Computed values

otherwise H-terminated Si(001)-2×1, band of the scissor of SiH2 bonded to Cl and Ge (one mode per cell) at the reacting site after the step SiH2Cl2(g) → SiH2Cl* + Cl* (at the two atoms of one dimer (bare Si and bare Ge)), cell covering 2.4 square nanometres
functional: PBEsol
remark: not checked against measurements; the product may have lower forms
IR intensity per cell from the dynamic dipole normal to the surface: 0.8 km/mol

α-cristobalite SiO2(101) with 4.9 single silanols per nm², band of the symmetric C-H stretch of CH3 bonded to Si (one mode per cell) at the reacting site after the step O-H* + SiMe2(NMe2)2 → O-SiMe(NMe2)2* + CH4, 1.6 nm² cell
functional: PBEsol
remark: not checked against measurements; the product may have lower forms
IR intensity per cell from the dynamic dipole normal to the surface: 1.5 km/mol